Simulation summary

Hf2GaC(10-11) surface in P63/mmc, outermost layer a half-occupied layer of C, subsurface Ga / r2SCAN meta-GGA / mean in-plane tensile surface stress: 0.8 N/m
Co7Ga in Fm-3m, (110) surface, ending in half a plane of Co over Co3Ga / r2SCAN meta-GGA / mean in-plane tensile surface stress: 2.5 N/m
Ag2VO(P2O7) in P21/c, (100) surface, outermost layer O (out of AgO), subsurface Ag (out of AgO) and OP / r²SCAN+U / mean in-plane tensile surface stress: 1.1 N/m
Tl2CdSnTe4(100) surface in I-42m, outermost layer 2 Te, subsurface Tl2CdSn / r²SCAN+rVV10 / mean in-plane tensile surface stress: 0.3 N/m
GdZnTl(10-11) surface in P63/mmc, outermost layer a half-occupied layer of Gd, subsurface Zn / r2SCAN meta-GGA / mean in-plane tensile surface stress: 0.7 N/m
Sr2Sb(001) surface in I4/mmm, outermost layer Sr, subsurface Sb / r²SCAN+rVV10 / mean in-plane tensile surface stress: 0.8 N/m
CaPtGe2(100) surface in Cmcm, outermost layer CaPtGe2, subsurface CaPtGe2 / r2SCAN meta-GGA / mean in-plane tensile surface stress: 1.4 N/m
Sr3Ru4Ga4 in I-43m, (110) surface, ending in half a plane of Sr over Ga / r2SCAN meta-GGA / mean in-plane tensile surface stress: 0.9 N/m
DyCr2Si2(101) surface in I4/mmm, outermost layer a half-occupied layer of Dy, subsurface Cr / r2SCAN meta-GGA / mean in-plane tensile surface stress: -0.1 N/m
ZnNi2O3(O2) in C2/m, (100) surface, outermost layer Zn, subsurface O / r2SCAN meta-GGA / mean in-plane tensile surface stress: -0.6 N/m
RbCeTe2(10-14) surface in R-3m, outermost layer Te, subsurface RbCe / r²SCAN+rVV10 / mean in-plane tensile surface stress: 0.3 N/m
Sc4GeTe3(201) surface in Cmmm, outermost layer Sc, subsurface Sc2GeTe3 / r2SCAN meta-GGA / mean in-plane tensile surface stress: 1.5 N/m
florenskyite (TiFeP), (210) surface, outermost layer P, subsurface Ti / r2SCAN meta-GGA / mean in-plane tensile surface stress: 1.7 N/m
RbCrO3Cl in P21/c, (100) surface, ending in Cl over CrO / r2SCAN meta-GGA / mean in-plane tensile surface stress: 0.1 N/m
Rb4Fe2S5 in P-1, (110) surface, ending in Rb over 2 Rb / r²SCAN+rVV10 / mean in-plane tensile surface stress: 0.2 N/m
Hf3Ga2Sb in Pbcm, (110) surface, ending in Sb over Hf / r2SCAN meta-GGA / mean in-plane tensile surface stress: 1.9 N/m
Ruddlesden-Popper SrLa2Al2O7(101) surface, outermost layer a half-occupied layer of Sr, subsurface O / r2SCAN meta-GGA / mean in-plane tensile surface stress: 1.8 N/m
BaPt2Sb2(110) surface in C2/m, outermost layer Sb, subsurface BaPtSb / r2SCAN meta-GGA / mean in-plane tensile surface stress: 1.6 N/m
YSc2Te4(20-1) surface in C2/m, outermost layer Te, subsurface Sc / r²SCAN+rVV10 / mean in-plane tensile surface stress: 0.5 N/m
Cr2VTe4(20-1) surface in C2/m, outermost layer Te, subsurface Cr, Te and V / r2SCAN meta-GGA / mean in-plane tensile surface stress: 1.0 N/m
BaCu2O2(001) surface in I41/amd, outermost layer a half-occupied layer of Ba, subsurface O / r2SCAN meta-GGA / mean in-plane tensile surface stress: 0.4 N/m
Sn2P2Se6 (tin selenohypodiphosphate) in P21/c, (011) surface, outermost layer Se, subsurface Sn / r²SCAN+rVV10 / mean in-plane tensile surface stress: 0.1 N/m
EuCuOSe(001) surface in P4/nmm, outermost layer a half-occupied layer of Cu, subsurface Se / r2SCAN meta-GGA / mean in-plane tensile surface stress: -0.8 N/m
SrAl2Ge2(10-10) surface in P-3m1, outermost layer a half-occupied layer of Sr, subsurface AlGe / r2SCAN meta-GGA / mean in-plane tensile surface stress: 0.2 N/m